Relaxed structures from a DFT study of Be on Ga's site next to interstitial F in GaN (P63mc)

They can include metastable forms and reference structures, such as a clean host or a free molecule. Learned potentials proposed many of the starting structures, and made any amorphous part.

A periodic cell (BeFGa149N150), relaxed in HSE06:
301
Lattice="15.9242 0 0 -7.9621 13.7908 0 0 0 15.534" pbc="T T T"
Ga 0 1.84 0.006
Ga 3.186 1.838 0.001
Ga 12.74 1.843 0.002
Ga -1.594 4.596 0.001
Ga 1.589 4.596 0.003
Ga -0.005 7.352 0.004
Ga 3.18 7.357 0.001
Ga 1.589 10.114 0.002
Ga 4.773 10.117 0.001
Ga -6.369 12.872 0.001
Ga 0 12.871 -0.001
Ga 3.184 12.876 0.005
Ga 6.368 12.877 0.006
N 6.368 1.84 1.948
N 9.553 1.832 1.94
N 4.767 4.602 1.948
N 7.941 4.607 1.929
N -3.181 7.358 1.942
N 6.357 7.364 1.947
N 9.536 7.371 1.93
N -4.779 10.116 1.947
N 7.951 10.125 1.948
N -0.004 1.842 1.961
N 3.184 1.839 1.953
N 12.735 1.852 1.958
N -1.602 4.595 1.956
N 1.583 4.597 1.957
N 11.134 4.605 1.953
N -0.012 7.351 1.96
N 3.175 7.359 1.954
N -1.595 10.113 1.952
N 1.586 10.116 1.956
N 4.769 10.122 1.954
N -6.371 12.874 1.953
N -3.185 12.872 1.951
N -0.002 12.871 1.952
N 3.181 12.883 1.96
N 6.363 12.885 1.96
Ga 9.523 3.672 2.54
Ga 11.134 6.466 2.545
Ga 1.59 0.922 2.591
Ga 4.775 0.92 2.587
Ga 7.959 0.919 2.583
Ga 11.151 0.932 2.603
Ga 14.323 0.933 2.606
Ga -0.01 3.679 2.603
Ga 3.176 3.678 2.587
Ga 6.356 3.68 2.577
Ga 12.733 3.685 2.6
Ga -1.6 6.426 2.606
Ga 1.584 6.436 2.593
Ga 4.767 6.44 2.585
Ga 7.949 6.444 2.571
Ga -3.188 9.195 2.584
Ga -0.005 9.191 2.592
Ga 3.178 9.198 2.59
Ga 6.361 9.203 2.585
Ga 9.544 9.21 2.574
Ga -4.779 11.955 2.586
Ga -1.594 11.951 2.587
Ga 1.592 11.956 2.592
Ga 4.773 11.961 2.593
Ga 7.955 11.964 2.588
N 1.594 0.921 4.542
N 4.777 0.918 4.54
N 7.959 0.919 4.538
N 3.174 3.676 4.539
N 6.346 3.678 4.53
N 9.489 3.667 4.486
N 1.581 6.435 4.546
N 4.763 6.44 4.538
N 7.942 6.446 4.528
N 11.115 6.491 4.493
N -3.19 9.193 4.539
N -0.005 9.188 4.546
N 3.178 9.199 4.543
N 6.358 9.206 4.538
N 9.537 9.225 4.526
N -1.593 11.95 4.54
N -4.778 11.955 4.539
N 1.595 11.959 4.546
N 4.772 11.965 4.546
N 7.952 11.973 4.539
N 11.158 0.945 4.563
N 14.316 0.948 4.561
N -0.017 3.678 4.554
N 12.69 3.716 4.567
N -1.608 6.413 4.567
Ga 11.05 4.643 4.998
Ga 0.004 1.84 5.191
Ga 3.185 1.839 5.178
Ga 6.366 1.84 5.172
Ga 9.549 1.842 5.168
Ga 1.582 4.594 5.182
Ga 4.759 4.601 5.172
Ga 7.924 4.606 5.155
Ga -0.015 7.345 5.189
Ga -3.196 7.352 5.17
Ga 3.17 7.359 5.178
Ga 6.349 7.368 5.171
Ga 9.519 7.395 5.151
Ga -4.782 10.118 5.172
Ga -1.596 10.11 5.174
Ga 1.586 10.116 5.18
Ga 4.766 10.126 5.178
Ga 7.944 10.138 5.171
Ga -6.37 12.875 5.178
Ga -3.184 12.871 5.175
Ga -0.002 12.871 5.175
Ga 3.185 12.891 5.188
Ga 6.36 12.894 5.181
Ga 12.739 1.887 5.253
Ga -1.609 4.571 5.263
N 10.712 4.838 6.964
N 0.04 1.813 7.141
N 3.203 1.835 7.132
N 6.381 1.841 7.128
N 9.565 1.841 7.125
N 1.629 4.595 7.132
N 4.773 4.605 7.125
N 7.918 4.619 7.113
N -3.207 7.331 7.128
N -0.025 7.333 7.141
N 3.17 7.362 7.131
N 6.34 7.373 7.124
N 9.466 7.449 7.105
N -4.777 10.111 7.127
N -1.594 10.106 7.128
N 1.584 10.118 7.133
N 4.762 10.128 7.131
N 7.932 10.148 7.124
N -6.358 12.862 7.131
N -3.176 12.868 7.129
N 0.002 12.868 7.128
N 3.191 12.906 7.14
N 6.368 12.881 7.133
N 12.8 1.923 7.206
N -1.525 4.488 7.211
F 12.122 4.522 7.267
Ga 1.619 0.904 7.773
Ga 4.79 0.914 7.766
Ga 7.969 0.907 7.764
Ga 14.355 0.921 7.779
Ga 11.202 0.973 7.782
Ga 0.071 3.649 7.789
Ga 9.428 3.629 7.797
Ga 3.2 3.673 7.771
Ga 6.344 3.68 7.764
Ga -1.609 6.349 7.776
Ga 1.583 6.43 7.769
Ga 4.759 6.443 7.764
Ga 7.924 6.46 7.76
Ga 11.046 6.622 7.776
Ga -3.179 9.187 7.76
Ga -0.005 9.177 7.766
Ga 3.176 9.199 7.767
Ga 6.353 9.211 7.764
Ga 9.518 9.258 7.766
Ga -4.767 11.949 7.766
Ga -1.587 11.944 7.765
Ga 1.603 11.963 7.767
Ga 4.775 11.967 7.769
Ga 7.956 11.974 7.77
Be 13.141 3.448 7.94
N 12.812 3.628 9.639
N 1.615 0.908 9.726
N 4.791 0.915 9.719
N 7.972 0.917 9.717
N 11.16 0.919 9.731
N 14.36 0.903 9.734
N 0.043 3.658 9.742
N 3.203 3.672 9.724
N 6.381 3.678 9.717
N 9.565 3.67 9.714
N -1.591 6.42 9.726
N 1.596 6.43 9.723
N 4.776 6.436 9.718
N 7.959 6.437 9.711
N 11.141 6.431 9.694
N -3.183 9.184 9.713
N 0.002 9.187 9.719
N 3.185 9.194 9.721
N 6.369 9.196 9.717
N 9.554 9.195 9.718
N -4.768 11.946 9.719
N -1.586 11.946 9.718
N 7.97 11.949 9.723
N 1.598 11.951 9.72
N 4.783 11.952 9.723
Ga 12.766 1.837 10.35
Ga -1.575 4.568 10.34
Ga 11.216 4.56 10.281
Ga -3.177 7.343 10.346
Ga 0.022 1.825 10.368
Ga 3.199 1.834 10.36
Ga 6.38 1.837 10.353
Ga 9.568 1.827 10.361
Ga 1.612 4.593 10.368
Ga 4.787 4.598 10.358
Ga 7.971 4.602 10.357
Ga -0.001 7.345 10.353
Ga 3.182 7.355 10.356
Ga 6.365 7.359 10.352
Ga 9.549 7.353 10.358
Ga -4.772 10.108 10.352
Ga -1.589 10.106 10.353
Ga 1.591 10.111 10.355
Ga 4.775 10.115 10.356
Ga 7.961 10.114 10.358
Ga -6.36 12.864 10.36
Ga -3.177 12.867 10.355
Ga 0.006 12.867 10.355
Ga 3.191 12.872 10.356
Ga 6.378 12.866 10.364
N 0.01 1.832 12.321
N 3.192 1.837 12.313
N 6.376 1.838 12.305
N 9.56 1.836 12.309
N 12.749 1.833 12.309
N -1.582 4.589 12.303
N 1.603 4.597 12.32
N 4.784 4.597 12.309
N 7.97 4.597 12.304
N 11.166 4.588 12.259
N -3.183 7.349 12.299
N 0.002 7.352 12.308
N 3.185 7.356 12.31
N 6.369 7.357 12.304
N 9.557 7.352 12.304
N -4.774 10.11 12.305
N -1.591 10.109 12.306
N 1.591 10.112 12.309
N 4.776 10.114 12.31
N 7.962 10.112 12.31
N -6.364 12.867 12.313
N -3.18 12.869 12.308
N 0.003 12.87 12.308
N 3.187 12.869 12.31
N 6.373 12.867 12.317
Ga 4.783 0.917 12.944
Ga 7.966 0.918 12.942
Ga 11.157 0.917 12.942
Ga 14.338 0.917 12.949
Ga 0.007 3.674 12.946
Ga 3.191 3.676 12.949
Ga 6.375 3.676 12.939
Ga 9.572 3.68 12.924
Ga 12.75 3.673 12.934
Ga -1.588 6.426 12.935
Ga 1.593 6.435 12.949
Ga 4.777 6.437 12.943
Ga 7.96 6.437 12.936
Ga 11.152 6.422 12.924
Ga -3.183 9.188 12.939
Ga 0.001 9.189 12.944
Ga 3.184 9.194 12.945
Ga 6.368 9.195 12.943
Ga 9.557 9.194 12.939
Ga -4.772 11.949 12.944
Ga -1.589 11.948 12.943
Ga 1.595 11.951 12.946
Ga 4.779 11.952 12.949
Ga 7.965 11.952 12.949
Ga 1.6 0.916 12.951
N 1.594 0.92 14.903
N 4.779 0.918 14.897
N 7.962 0.918 14.894
N 11.151 0.92 14.895
N 14.332 0.923 14.903
N -0.001 3.677 14.902
N 3.184 3.677 14.901
N 6.366 3.677 14.89
N 9.557 3.68 14.884
N 12.738 3.68 14.892
N -1.592 6.432 14.891
N 1.589 6.436 14.902
N 4.773 6.438 14.896
N 7.955 6.441 14.886
N 11.145 6.434 14.884
N -3.185 9.193 14.892
N -0.001 9.191 14.899
N 3.182 9.196 14.899
N 6.366 9.198 14.896
N 9.552 9.2 14.89
N -4.776 11.952 14.897
N -1.591 11.95 14.897
N 1.593 11.953 14.9
N 4.776 11.956 14.903
N 7.96 11.957 14.901
Ga 6.37 1.839 15.529
Ga 9.557 1.836 15.52
Ga 4.774 4.599 15.53
Ga 7.957 4.601 15.512
Ga 11.148 4.598 15.526
Ga -3.182 7.353 15.521
Ga 6.363 7.36 15.528
Ga 9.549 7.36 15.513
Ga -4.777 10.113 15.528
Ga -1.593 10.112 15.532
Ga 7.958 10.118 15.529
Ga -3.184 12.871 15.532

A periodic cell (BeFGa149N150, charge -1, net moment 1 μB), relaxed in HSE06:
301
Lattice="15.9242 0 0 -7.9621 13.7908 0 0 0 15.534" pbc="T T T"
Ga 0.007 1.832 0.01
Ga 3.185 1.84 -0.001
Ga 6.368 1.84 -0.001
Ga 9.546 1.832 0.01
Ga 1.602 4.601 0
Ga 7.951 4.601 0
Ga -3.186 7.368 0.001
Ga 0.007 7.362 0
Ga 3.185 7.356 -0.001
Ga 6.368 7.356 -0.001
Ga 9.546 7.362 0
Ga -4.778 10.115 0
Ga -1.593 10.115 0
Ga 1.592 10.115 0.004
Ga 4.777 10.114 0.003
Ga 7.961 10.115 0.004
Ga -6.369 12.871 0.002
Ga -3.186 12.872 0
Ga -0.002 12.871 0.002
Ga 3.183 12.867 0.014
Ga 6.371 12.867 0.014
N 12.739 1.834 1.935
N -1.584 4.604 1.93
N 1.605 4.605 1.946
N 7.948 4.605 1.946
N 11.137 4.604 1.93
N -3.186 7.368 1.942
N 0.011 7.365 1.947
N 9.542 7.365 1.947
N 0.003 1.831 1.954
N 3.185 1.84 1.952
N 6.368 1.84 1.952
N 9.551 1.831 1.954
N 4.777 4.599 1.951
N 3.187 7.36 1.953
N 6.367 7.36 1.953
N -4.779 10.115 1.954
N -1.592 10.115 1.954
N 1.594 10.118 1.957
N 4.777 10.117 1.956
N 7.96 10.118 1.957
N -6.37 12.871 1.956
N -3.186 12.872 1.954
N -0.001 12.871 1.956
N 3.185 12.872 1.964
N 6.368 12.872 1.964
Ga 12.739 3.68 2.546
Ga 1.593 0.919 2.594
Ga 4.777 0.921 2.59
Ga 7.96 0.919 2.594
Ga 11.152 0.927 2.595
Ga 14.325 0.927 2.595
Ga 0.009 3.677 2.56
Ga 3.186 3.68 2.592
Ga 6.367 3.68 2.592
Ga 9.544 3.677 2.56
Ga -1.591 6.446 2.562
Ga 1.594 6.439 2.591
Ga 4.777 6.438 2.59
Ga 7.959 6.439 2.591
Ga 11.144 6.446 2.562
Ga -3.186 9.196 2.594
Ga 0.001 9.197 2.594
Ga 3.185 9.197 2.593
Ga 6.368 9.197 2.593
Ga 9.552 9.197 2.594
Ga -4.778 11.952 2.593
Ga -1.593 11.952 2.593
Ga 1.593 11.956 2.599
Ga 4.777 11.955 2.601
Ga 7.96 11.956 2.599
N 1.594 0.918 4.544
N 4.777 0.919 4.543
N 7.959 0.918 4.544
N 11.156 0.935 4.546
N 14.322 0.935 4.546
N 0.026 3.668 4.494
N 3.188 3.678 4.543
N 6.365 3.678 4.543
N 9.527 3.668 4.494
N 12.739 3.691 4.471
N 1.592 6.439 4.542
N 4.777 6.438 4.543
N 7.961 6.439 4.542
N -1.59 6.459 4.499
N 11.143 6.459 4.499
N -3.186 9.195 4.544
N 0.003 9.199 4.546
N 3.186 9.198 4.545
N 6.367 9.198 4.545
N 9.55 9.199 4.546
N -4.778 11.952 4.545
N -1.593 11.952 4.545
N 1.597 11.96 4.551
N 4.777 11.959 4.551
N 7.956 11.96 4.551
Ga -1.575 4.604 5.091
Ga 11.128 4.604 5.091
Ga -0.002 1.847 5.172
Ga 3.183 1.84 5.18
Ga 6.37 1.84 5.18
Ga 9.555 1.847 5.172
Ga 12.739 1.89 5.203
Ga 1.587 4.596 5.175
Ga 4.777 4.598 5.181
Ga 7.966 4.596 5.175
Ga -3.186 7.343 5.172
Ga -0.008 7.352 5.182
Ga 3.182 7.357 5.18
Ga 6.371 7.357 5.18
Ga 9.561 7.352 5.182
Ga -4.777 10.111 5.182
Ga -1.594 10.111 5.182
Ga 1.593 10.119 5.184
Ga 4.777 10.121 5.184
Ga 7.96 10.119 5.184
Ga -6.37 12.874 5.183
Ga -3.186 12.871 5.18
Ga -0.001 12.874 5.183
Ga 3.189 12.892 5.188
Ga 6.364 12.892 5.188
N -1.59 4.566 6.972
N 11.143 4.566 6.972
N 0.002 1.839 7.124
N 3.184 1.837 7.132
N 6.369 1.837 7.132
N 9.551 1.839 7.124
N 1.584 4.592 7.128
N 4.777 4.596 7.133
N 7.969 4.592 7.128
N -3.186 7.333 7.126
N -0.015 7.345 7.133
N 9.568 7.345 7.133
N 3.182 7.357 7.133
N 6.371 7.357 7.133
N -4.775 10.108 7.134
N -1.597 10.108 7.134
N 1.592 10.122 7.136
N 4.777 10.125 7.136
N 7.961 10.122 7.136
N -6.369 12.873 7.135
N -3.186 12.869 7.133
N -0.002 12.873 7.135
N 3.194 12.912 7.14
N 6.359 12.912 7.14
N 12.739 2.015 7.156
Be 12.739 3.824 7.373
Ga -0.064 3.691 7.722
Ga 9.617 3.691 7.722
Ga -1.618 6.342 7.746
Ga 11.171 6.342 7.746
Ga 1.582 0.925 7.766
Ga 4.777 0.919 7.766
Ga 7.971 0.925 7.766
Ga 11.191 1 7.756
Ga 14.287 1 7.756
Ga 3.174 3.679 7.762
Ga 6.379 3.679 7.762
Ga 1.58 6.431 7.76
Ga 4.777 6.436 7.764
Ga 7.973 6.431 7.76
Ga -3.186 9.164 7.762
Ga -0.005 9.181 7.763
Ga 3.183 9.198 7.767
Ga 6.37 9.198 7.767
Ga 9.558 9.181 7.763
Ga -4.778 11.946 7.767
Ga -1.593 11.946 7.767
Ga 1.602 11.97 7.763
Ga 4.777 11.973 7.768
Ga 7.951 11.97 7.763
F 12.739 4.599 8.693
N 1.586 0.921 9.722
N 4.777 0.918 9.72
N 7.967 0.921 9.722
N 11.144 0.901 9.721
N 14.333 0.901 9.721
N -0.028 3.681 9.703
N 3.18 3.676 9.717
N 6.373 3.676 9.717
N 9.581 3.681 9.703
N -1.574 6.424 9.731
N 1.593 6.434 9.718
N 4.777 6.434 9.718
N 7.96 6.434 9.718
N 11.128 6.424 9.731
N -3.186 9.182 9.719
N 0 9.194 9.718
N 3.184 9.192 9.721
N 6.369 9.192 9.721
N 9.553 9.194 9.718
N -4.777 11.95 9.721
N -1.594 11.95 9.721
N 1.587 11.946 9.718
N 4.777 11.947 9.724
N 7.967 11.946 9.718
Ga 1.578 4.591 10.34
Ga 4.777 4.595 10.348
Ga 7.975 4.591 10.34
Ga -3.186 7.331 10.344
Ga 12.739 1.699 10.444
Ga -0.013 1.845 10.352
Ga 3.181 1.838 10.351
Ga 6.372 1.838 10.351
Ga 9.566 1.845 10.352
Ga -1.567 4.61 10.441
Ga 11.12 4.61 10.441
Ga -0.003 7.354 10.352
Ga 3.182 7.351 10.351
Ga 6.371 7.351 10.351
Ga 9.556 7.354 10.352
Ga -4.776 10.106 10.35
Ga -1.595 10.106 10.35
Ga 1.589 10.109 10.352
Ga 4.777 10.109 10.356
Ga 7.964 10.109 10.352
Ga -6.37 12.872 10.353
Ga -3.186 12.87 10.354
Ga -0.001 12.872 10.353
Ga 3.175 12.857 10.352
Ga 6.379 12.857 10.352
N 12.739 3.567 10.472
N -0.001 1.839 12.313
N 3.186 1.837 12.306
N 6.367 1.837 12.306
N 9.554 1.839 12.313
N 1.598 4.595 12.301
N 4.777 4.598 12.303
N 7.955 4.595 12.301
N -3.186 7.354 12.311
N 0.007 7.366 12.311
N 3.186 7.355 12.307
N 6.367 7.355 12.307
N 9.546 7.366 12.311
N -4.779 10.115 12.306
N -1.592 10.115 12.306
N 1.593 10.113 12.307
N 4.777 10.112 12.311
N 7.96 10.113 12.307
N -6.37 12.87 12.309
N -3.186 12.871 12.309
N -0.001 12.87 12.309
N 3.178 12.86 12.31
N 6.375 12.86 12.31
N 12.739 1.772 12.407
N -1.546 4.625 12.405
N 11.1 4.625 12.405
Ga 1.593 0.919 12.941
Ga 4.777 0.919 12.943
Ga 7.96 0.919 12.941
Ga 3.187 3.678 12.937
Ga 6.366 3.678 12.937
Ga 12.739 3.676 12.923
Ga 1.592 6.435 12.938
Ga 4.777 6.435 12.941
Ga 7.961 6.435 12.938
Ga -3.186 9.194 12.937
Ga 0.002 9.198 12.943
Ga 3.184 9.193 12.944
Ga 6.369 9.193 12.944
Ga 9.551 9.198 12.943
Ga 1.589 11.947 12.947
Ga 7.964 11.947 12.947
Ga -4.777 11.951 12.943
Ga -1.594 11.951 12.943
Ga 4.777 11.951 12.947
Ga 11.125 0.898 12.977
Ga 14.352 0.898 12.977
Ga 0.02 3.675 12.973
Ga 9.533 3.675 12.973
Ga -1.585 6.458 12.969
Ga 11.138 6.458 12.969
N 1.597 0.916 14.896
N 4.777 0.919 14.897
N 7.956 0.916 14.896
N 11.133 0.909 14.92
N 14.344 0.909 14.92
N 0.016 3.67 14.919
N 3.189 3.677 14.892
N 6.365 3.677 14.892
N 9.538 3.67 14.919
N 12.739 3.675 14.895
N 1.595 6.438 14.892
N 4.777 6.436 14.896
N 7.958 6.437 14.892
N -1.59 6.454 14.915
N 11.143 6.454 14.915
N -3.186 9.204 14.892
N 0.001 9.201 14.897
N 3.184 9.196 14.899
N 6.369 9.196 14.899
N 9.552 9.201 14.897
N -4.778 11.953 14.898
N -1.594 11.953 14.898
N 1.591 11.951 14.901
N 4.777 11.953 14.903
N 7.962 11.951 14.901
Ga 12.739 1.836 15.521
Ga -1.591 4.599 15.514
Ga 4.777 4.597 15.532
Ga 11.144 4.599 15.514

A periodic cell (BeFGa149N150, charge -2), relaxed in HSE06:
301
Lattice="15.9242 0 0 -7.9621 13.7908 0 0 0 15.534" pbc="T T T"
Ga 0.01 1.83 0.011
Ga 3.186 1.838 -0.001
Ga 6.368 1.838 -0.001
Ga 9.544 1.83 0.011
Ga 1.6 4.599 -0.001
Ga 4.777 4.596 0
Ga 7.954 4.599 -0.001
Ga 0.005 7.358 -0.001
Ga 3.184 7.354 0
Ga 6.369 7.354 0
Ga 9.549 7.358 -0.001
Ga -4.777 10.113 0.001
Ga -1.593 10.113 0.001
Ga 1.591 10.112 0.008
Ga 4.777 10.113 0.004
Ga 7.963 10.112 0.008
Ga -6.369 12.869 0.004
Ga -3.185 12.87 0.002
Ga -0.002 12.869 0.004
Ga 3.182 12.864 0.021
Ga 6.372 12.864 0.021
N 12.739 1.833 1.916
N -1.585 4.601 1.908
N 1.607 4.605 1.946
N 7.947 4.605 1.946
N 11.139 4.601 1.908
N -3.185 7.368 1.94
N 0.013 7.364 1.947
N 9.541 7.364 1.947
N 0.005 1.828 1.956
N 3.186 1.839 1.954
N 6.368 1.839 1.954
N 9.548 1.828 1.956
N 4.777 4.599 1.954
N 3.188 7.359 1.955
N 6.366 7.359 1.955
N -4.779 10.115 1.956
N -1.592 10.115 1.956
N 1.594 10.117 1.962
N 4.777 10.115 1.96
N 7.96 10.117 1.962
N -6.369 12.869 1.959
N -3.185 12.871 1.957
N -0.001 12.869 1.959
N 3.185 12.868 1.971
N 6.368 12.868 1.971
Ga 0.005 3.678 2.549
Ga 9.549 3.678 2.549
Ga 12.739 3.678 2.528
Ga 1.593 0.919 2.596
Ga 4.777 0.92 2.593
Ga 7.961 0.919 2.596
Ga 11.158 0.93 2.588
Ga 14.32 0.93 2.588
Ga 3.185 3.679 2.592
Ga 6.368 3.679 2.592
Ga -1.591 6.438 2.55
Ga 1.593 6.438 2.591
Ga 4.777 6.437 2.592
Ga 7.96 6.438 2.591
Ga 11.145 6.438 2.551
Ga -3.185 9.193 2.594
Ga 0.001 9.194 2.596
Ga 3.185 9.196 2.596
Ga 6.368 9.196 2.596
Ga 9.553 9.194 2.596
Ga -4.778 11.951 2.595
Ga -1.592 11.951 2.595
Ga 1.594 11.955 2.603
Ga 4.777 11.953 2.606
Ga 7.96 11.955 2.603
N 1.595 0.917 4.545
N 4.777 0.918 4.545
N 7.958 0.917 4.545
N 11.159 0.938 4.543
N 14.319 0.938 4.543
N 0.028 3.667 4.484
N 3.189 3.678 4.543
N 6.365 3.678 4.543
N 9.526 3.667 4.484
N 12.739 3.692 4.458
N 1.593 6.439 4.541
N 4.777 6.438 4.545
N 7.961 6.439 4.541
N -1.589 6.457 4.49
N 11.142 6.457 4.49
N -3.185 9.195 4.544
N 0.003 9.198 4.547
N 3.186 9.198 4.548
N 6.367 9.198 4.548
N 9.55 9.198 4.548
N -4.778 11.951 4.548
N -1.592 11.951 4.548
N 1.597 11.961 4.555
N 4.777 11.959 4.555
N 7.956 11.961 4.555
Ga -1.574 4.601 5.084
Ga 11.128 4.601 5.084
Ga -0.004 1.848 5.17
Ga 3.183 1.84 5.183
Ga 6.371 1.84 5.183
Ga 9.558 1.848 5.17
Ga 12.739 1.899 5.209
Ga 1.586 4.595 5.174
Ga 4.777 4.598 5.183
Ga 7.968 4.595 5.174
Ga -3.185 7.34 5.167
Ga -0.011 7.349 5.183
Ga 9.565 7.349 5.183
Ga 3.181 7.357 5.183
Ga 6.372 7.357 5.184
Ga -4.776 10.109 5.184
Ga -1.594 10.109 5.184
Ga 1.593 10.119 5.187
Ga 4.777 10.122 5.189
Ga 7.961 10.119 5.187
Ga -6.37 12.874 5.187
Ga -3.185 12.87 5.184
Ga 0 12.874 5.187
Ga 3.19 12.898 5.192
Ga 6.363 12.898 5.192
N -1.575 4.563 6.961
N 11.129 4.563 6.961
N 0.003 1.837 7.12
N 3.184 1.837 7.134
N 6.369 1.837 7.134
N 9.55 1.837 7.12
N 1.589 4.593 7.125
N 4.777 4.596 7.134
N 7.965 4.593 7.125
N -3.185 7.336 7.117
N -0.015 7.345 7.132
N 9.569 7.345 7.132
N 3.183 7.359 7.135
N 6.371 7.359 7.135
N -4.774 10.109 7.135
N -1.596 10.109 7.135
N 1.593 10.124 7.138
N 4.777 10.127 7.14
N 7.961 10.123 7.138
N -6.368 12.873 7.137
N -3.185 12.869 7.135
N -0.002 12.873 7.137
N 3.196 12.917 7.143
N 6.358 12.917 7.143
N 12.739 2.028 7.161
Be 12.739 3.863 7.395
Ga -0.059 3.689 7.723
Ga 9.613 3.689 7.723
Ga 1.58 0.927 7.769
Ga 4.777 0.92 7.769
Ga 7.974 0.927 7.769
Ga 11.195 1.01 7.769
Ga 14.283 1.01 7.769
Ga 3.174 3.68 7.765
Ga 6.38 3.68 7.765
Ga -1.626 6.334 7.755
Ga 11.18 6.334 7.755
Ga 1.577 6.432 7.762
Ga 4.777 6.437 7.767
Ga 7.977 6.432 7.762
Ga -3.185 9.16 7.763
Ga -0.005 9.179 7.766
Ga 3.184 9.199 7.771
Ga 6.37 9.199 7.771
Ga 9.559 9.179 7.766
Ga -4.779 11.946 7.77
Ga -1.592 11.946 7.771
Ga 1.605 11.974 7.768
Ga 4.777 11.978 7.773
Ga 7.949 11.973 7.768
F 12.74 4.747 8.647
N 1.585 0.923 9.725
N 4.777 0.919 9.722
N 7.969 0.923 9.725
N 11.15 0.908 9.726
N 14.328 0.908 9.726
N -0.026 3.683 9.696
N 3.181 3.677 9.718
N 6.373 3.677 9.718
N 9.58 3.683 9.696
N -1.565 6.44 9.73
N 1.596 6.436 9.718
N 4.777 6.435 9.72
N 7.958 6.436 9.718
N 11.119 6.44 9.73
N -3.185 9.186 9.719
N 0.003 9.199 9.719
N 3.185 9.193 9.724
N 6.368 9.193 9.724
N 9.55 9.199 9.719
N 1.59 11.95 9.72
N 4.777 11.949 9.728
N 7.964 11.95 9.72
N -4.778 11.952 9.724
N -1.593 11.952 9.724
Ga 1.57 4.591 10.342
Ga 4.777 4.594 10.35
Ga 7.984 4.591 10.342
Ga -3.185 7.327 10.343
Ga 3.179 1.84 10.353
Ga 6.374 1.84 10.353
Ga -0.022 1.852 10.356
Ga 9.575 1.852 10.356
Ga -1.609 4.596 10.419
Ga 11.163 4.596 10.42
Ga -0.003 7.355 10.357
Ga 3.182 7.351 10.354
Ga 6.372 7.351 10.354
Ga 9.557 7.355 10.357
Ga -4.776 10.106 10.351
Ga -1.595 10.106 10.351
Ga 1.59 10.113 10.354
Ga 4.777 10.114 10.36
Ga 7.964 10.113 10.354
Ga -6.372 12.874 10.356
Ga -3.185 12.87 10.356
Ga 0.002 12.874 10.356
Ga 3.179 12.87 10.358
Ga 6.375 12.87 10.358
Ga 12.739 1.755 10.475
N 12.739 3.59 10.65
N 0 1.834 12.317
N 3.188 1.835 12.308
N 6.366 1.835 12.308
N 9.554 1.834 12.317
N 1.614 4.593 12.301
N 4.777 4.597 12.304
N 7.94 4.593 12.301
N -3.185 7.357 12.311
N 0.017 7.378 12.313
N 3.188 7.355 12.309
N 6.366 7.355 12.309
N 9.537 7.378 12.313
N -4.778 10.116 12.308
N -1.592 10.116 12.308
N 1.593 10.109 12.309
N 4.777 10.107 12.315
N 7.961 10.109 12.309
N 3.167 12.835 12.314
N 6.387 12.835 12.314
N -6.367 12.867 12.312
N -3.185 12.87 12.311
N -0.003 12.867 12.312
N 12.739 1.659 12.446
N -1.487 4.658 12.406
N 11.041 4.658 12.406
Ga 12.739 3.648 12.699
Ga 1.591 0.919 12.942
Ga 4.777 0.918 12.944
Ga 7.962 0.919 12.942
Ga 3.19 3.677 12.938
Ga 6.364 3.677 12.938
Ga 1.591 6.432 12.936
Ga 4.777 6.434 12.941
Ga 7.963 6.432 12.936
Ga -3.185 9.19 12.937
Ga 0.003 9.199 12.945
Ga 3.184 9.191 12.945
Ga 6.37 9.191 12.945
Ga 9.551 9.199 12.945
Ga 4.777 11.95 12.947
Ga -4.776 11.95 12.945
Ga -1.594 11.95 12.945
Ga 11.122 0.872 12.991
Ga 14.356 0.872 12.991
Ga 0.025 3.678 12.971
Ga 9.529 3.678 12.971
Ga -1.577 6.458 12.966
Ga 11.131 6.458 12.966
Ga 1.585 11.938 12.95
Ga 7.969 11.938 12.95
N 12.739 3.668 14.825
N 1.602 0.912 14.898
N 4.777 0.917 14.899
N 7.952 0.912 14.899
N 11.121 0.898 14.935
N 14.357 0.898 14.935
N 0.023 3.664 14.921
N 3.191 3.675 14.895
N 6.363 3.675 14.895
N 9.53 3.664 14.921
N 1.597 6.436 14.893
N 4.777 6.435 14.898
N 7.957 6.436 14.893
N -1.59 6.459 14.917
N 11.143 6.459 14.917
N -3.185 9.206 14.893
N 0.002 9.201 14.901
N 3.184 9.194 14.902
N 6.369 9.194 14.902
N 9.552 9.201 14.901
N 1.589 11.947 14.907
N 7.965 11.946 14.907
N -4.776 11.952 14.901
N -1.594 11.952 14.901
N 4.777 11.95 14.907
Ga 12.739 1.851 15.48
Ga -1.611 4.585 15.471
Ga 11.164 4.585 15.471
Ga -3.185 7.366 15.53
